Q: What does RPBE on r2SCAN+rVV10 geometries give for isolated Cu atom on a suspended pristine 1T-HfS2 monolayer (remark: the same calculation in r2SCAN+rVV10 missed its lab check)?
A: The E_sheet + E_free atom − E_sheet+atom at the most stable site is 1.96 eV.

Task: estimate the G0W0@r2SCAN + r2SCAN+rVV10 relaxation energies result for a Ru substitutional on Ga in gallium antimonide GaSb (remark: an unsure finite-size correction; spin-orbit coupling matters here, and is left out; less sure for a partly filled d or f shell; a charge may not be stable; not converged with the cell's size; not checked against measurements).
Answer: transition level ε(0/-1) measured from the VBM 0.89 eV

Q: What does r²SCAN give for an O atom (bonded to 1 Ga and 2 Zn; 2.93 Å from the defect) at interstitial H (charge -1; as H on metal; nearest metals Zn at 1.7 Å, Ga at 1.9 Å, Ga at 2.5 Å, Ga at 2.8 Å and Zn at 3.1 Å) in amorphous mixed oxide of indium, gallium and zinc in the atomic proportions 1:2:1 (remark: such values missed their lab check; a learned potential made the glass; usually not the lowest form at this charge; includes a lasting rearrangement of the glass)?
A: The C_Q (e²qQ/h) of ¹⁷O is 5.06 MHz and the asymmetry parameter η of the electric field gradient tensor is 0.31.

Task: estimate the r²SCAN result for W (Im-3m) (stretched equally in all directions within (111), thickness unconstrained) (remark: past the first instability in r2SCAN).
Answer: interatomic distance of the W-W neighbours stretched most by the load at 12% biaxial strain 3.021 Å, interatomic distance of the W-W neighbours stretched most by the load at 14% biaxial strain 3.069 Å, interatomic distance of the W-W neighbours stretched most by the load at 16% biaxial strain 3.118 Å, interatomic distance of the W-W neighbours stretched most by the load at 18% biaxial strain 3.166 Å, interatomic distance of the W-W neighbours stretched most by the load at 20% biaxial strain 3.214 Å and interatomic distance of the W-W neighbours stretched most by the load at 22% biaxial strain 3.263 Å

Q: What does r2SCAN+rVV10 give for an inhibitor layer of butylphosphonic acid (bound by BuPO3H2 → PC4H10O3* + H*) on bare C54-TiSi2(001) (1.57 nm² cell) (remark: this method missed its lab check on layers' densities and losses; sensitive to the site; the slab has a lower form)?
A: The reaction energy per newly adsorbed molecule as the surface density rises from 3.8 to 4.5 molecules/nm² is -1.37 eV.

Q: What does one-shot HSE06 on r2SCAN+rVV10 orbitals and geometries give for an unsupported 4-cation-layer (001) slab cleaved from ferroelectric o-HfO2 (Pca21) (polarized along c, with OH⁻ and H⁺ bound to the positive and negative surfaces respectively, each at a coverage of 1 per 26 Å²) (remark: not checked against measurements)?
A: The surface formation energy (mean of both faces, relative to the crystal and free H2O at 0 K) is 1.26 J m⁻², the E − E_ref (ref.: bulk monoclinic P21/c with isolated H2O at 0 K) is 588.5 meV per cation and the ΔE_bulk of the parent phase relative to the m-phase (P21/c) is 71.9 meV per cation.

Q: What does transition-state theory with Eckart tunneling on CCSD(T)//ωB97X-D3(BJ) give for the gas-phase reaction HF + Si(CH3)(OSiH3)3 → CH4 + SiF(OSiH3)3 (second reactant: a molecular model of a methyl; surface modeled: a low-k organosilicate) (remark: not checked against measurements)?
A: The log10(k_∞/cm³ molecule⁻¹ s⁻¹) at 100 °C is -35.4, the log10(k_∞/cm³ molecule⁻¹ s⁻¹) at 200 °C is -30.8, the log10(k_∞/cm³ molecule⁻¹ s⁻¹) at 300 °C is -27.8 and the log10(k_∞/cm³ molecule⁻¹ s⁻¹) at 400 °C is -25.6.

Task: estimate the PBE0-D3(BJ)//ωB97X-D3(BJ) result for the gas-phase dissociation GeHMeCl → GeHCl + CH3 (remark: not checked against measurements).
Answer: BDE(0 K) 1.83 eV

Task: estimate the r2SCAN+rVV10 result for the •Si≡Si3 defect near the HfO2/Si(001) interface (0.6 Å into the Si from interface 1, the upper (001) face of Si against HfO2, total charge 0, reaction: Si• + H2 → Si-H + H) (remark: one path at one site in one model; the released atom ends up bonded, not free; the same calculation in HSE06 missed its lab check).
Answer: energy of the reaction-path starting point relative to the neutral dangling bond and H2 at infinite separation 0.19 eV, apparent activation energy relative to the separated neutral dangling bond and gas-phase H2 1.21 eV, E_FS − E(DB⁰) − E(H2, gas) 0.50 eV and energy of the separated products relative to the separated reactants 1.35 eV

Task: estimate the r2SCAN+rVV10//rev-vdW-DF2 result for the reaction RhCp(CO)2* → Rh(CO)2* + (Cp)* on Rh(111) precovered with 1.3 (Cp) per nm² (lateral cell area: 1.57 nm²) (remark: the same calculation in rev-vdW-DF2 missed its lab check on clean surfaces' barriers; DFT didn't follow the whole path; the slab's lower magnetic state isn't used; the clean surface's value is doubtful).
Answer: change in transition-state energy from the clean surface, with both energies relative to the gas 0.03 eV

Task: estimate the r²SCAN result for a free-standing 0.62 nm thick (111) film of NiSi2 (Fm-3m) (6 atomic layers, both faces Si-terminated and cut 0.78 Å above the next Ni layer, with 8 O atoms/nm² adsorbed in an ordered layer on the top face, 300 K, current along [1-21]) (remark: not checked against measurements).
Answer: ballistic-limit G/W 3.08 G₀/nm, Sharvin conductance per unit area 0.383 ×10¹⁵ S/m², specific ballistic conductance (G/A) divided by its bulk value 0.671 and conductivity ratio σ/σ_bulk assuming equal, constant relaxation times 0.516

Q: What does r2SCAN+rVV10 give for the reaction O-H* + O-Mg(C5H5)* → (O)2Mg* + CpH (later ligand exchange; following O-H* + MgCp2 → O-Mg(C5H5)* + CpH; the grafted Mg is bonded to one O and two OH of the surface) on hydroxylated (0001) surface of α-Al2O3 with a bridging OH density of 15.3 nm⁻² (lateral cell area of 1.37 nm²) (remark: this method missed its lab check on barriers)?
A: The E_a is 0.87 eV, the E_a,rev (from adsorbed products) is 0.08 eV and the overall energy barrier including desorption (largest rise from any state to a later one) is 1.69 eV.

Task: estimate the r2SCAN+rVV10 result for the reaction Si-O + H2O → Si-OH + H-O of one molecule with one Si-O bond in amorphous Si4O5N2 (at one 1.64 Å bond picked for a low transition state, with the attacked Si bonded to 3 O and 1 N, and the leaving O to 2 Si at an angle of 94° to the bond) (remark: this method missed its lab check on reaction energies; a learned potential made the glass).
Answer: reaction energy ΔE referenced to the isolated molecule and the bare glass, negative if favorable -0.86 eV

Q: What does harmonic transition-state theory on rev-vdW-DF2 give for MoF6* → MoF5* + F* on Mo(110) already carrying 10.7 × 10¹⁴ H adatoms/cm² (lateral cell area: 1.12 nm²) (remark: this method missed its lab check on clean surfaces' barriers; the barrier may be too low, as DFT didn't follow the whole path; no saddle was found on the path; may be too fast, as any rise to the separated fragments isn't counted)?
A: The decadic logarithm of the reactive sticking coefficient at 300 °C in the absence of blocking by the layer is 0.0.

Task: estimate the collision-limit rate theory on PW6B95-D3(BJ)//ωB97X-D3(BJ) result for RhCl(CO)2 + SiH2Cl2 → RhH(SiHCl2)Cl(CO)2 (gas phase, oxidative addition) (remark: the same calculation in ωB97M-V missed its lab check on rates; no saddle was found, and the real rate may be far lower; may be far slower at low pressure).
Answer: log10 rate constant (upper bound, cm3 molecule-1 s-1, 100 °C, high-P limit) -9.6, log10 rate constant (upper bound, cm3 molecule-1 s-1, 200 °C, high-P limit) -9.5, log10 rate constant (upper bound, cm3 molecule-1 s-1, 300 °C, high-P limit) -9.5 and log10 rate constant (upper bound, cm3 molecule-1 s-1, 400 °C, high-P limit) -9.5

Q: What does ωB97X-D3(BJ) give for gaseous InFCl2⁻ (doublet, anion of: dichlorofluoroindium)?
A: The internuclear separation R(In–F) is 2.014 Å, the central atom–ligand distance d(In–Cl) is 2.434 Å, the θ(Cl–In–Cl) is 108 degrees and the Cl-In-F bond angle is 106 degrees.

Q: What does CCSD(T)//ωB97X-D3(BJ) give for gaseous MoEtCl3 (name: trichloro(ethyl)molybdenum) (remark: not checked against measurements)?
A: The vertical ionization energy is 8.40 eV, the AIE (cation rearranges) is 8.14 eV, the EA (vertical) is 1.55 eV, the AEA is 2.34 eV and the vertical photodetachment energy of the anion is 2.96 eV.

Q: What does CCSD(T)//ωB97X-D3(BJ) give for the gas-phase dissociative electron attachment e⁻ + RuHF3 → RuF3 + H⁻ (remark: not checked against measurements; a ground state's spin is unsure)?
A: The 0 K thermochemical limit for the reaction is 1.60 eV.

Q: What does r²SCAN give for Te-alloyed polar Pca2₁ Hf0.5Zr0.5O2 with Te on 12.5% of cation sites (at zero stress, single quasirandom Hf14Zr14Te4O64 supercell without domain walls, tensor axes: 1 long axis, 3 along P (P = 0 in fluorite)) (remark: not checked against measurements)?
A: The piezoelectric tensor element e31 is -1.69 C/m2, the piezoelectric tensor element e32 is -1.04 C/m2, the piezoelectric tensor element e15 is -0.49 C/m2 and the piezoelectric tensor element e24 is 0.70 C/m2.

Q: What does LDA give for rutile TiO2 with 2 Ti replaced by Al and 1 oxygen vacancy in a supercell of 16 formula units (lowest arrangement found, (100) film at -2% biaxial strain, space group Cm, the ideal rutile cell's axes) (remark: not checked against measurements; the rutile cell can't hold a distortion that may lower it)?
A: The a is 4.651 Å, the lattice constant b is 4.446 Å, the length of lattice vector c is 2.854 Å, the volume per f.u. is 29.50 Å³ and the max. cell-angle deviation from 90° is 1.1 degrees.

Task: estimate the r2SCAN-D4//ωB97X-D3(BJ) result for the gas-phase ion-pair formation e⁻ + CuCp(NMe3) → Cu(NMe3)⁺ + Cp⁻ + e⁻ (remark: not checked against measurements).
Answer: 0 K thermochemical limit for the reaction 7.29 eV

Task: estimate the CCSD(T)//ωB97X-D3(BJ) result for the gas-phase dissociative ionization e⁻ + AlH2(NEt2) → AlH2⁺ + NEt2 + 2 e⁻ (remark: not checked against measurements).
Answer: 0 K thermochemical limit for the reaction 11.18 eV

Task: estimate the r2SCAN + defect scattering theory result for interstitial C in NiSi (Pnma) (remark: not checked against measurements).
Answer: Δρ_0,avg/c in the dilute limit 26.4 μΩ cm per at.%, specific residual resistivity along the a axis (dilute limit) 22.0 μΩ cm per at.%, b-axis residual resistivity per atomic percent in the dilute limit 28.0 μΩ cm per at.% and dilute-limit defect resistivity per at.% for current along c 29.2 μΩ cm per at.%

Q: What does PBEsol on r2SCAN geometries give for Ir substituting for Ru in amorphous Ru50Ti50 (mean across local environments, one per site) (remark: the same calculation in r2SCAN missed its lab check; a learned potential made the glass; sites were chosen for an easy hop of the host's atom)?
A: The vacancy-hop activation energy relative to Ru self-diffusion (migration barrier difference minus binding energy) is -0.16 eV.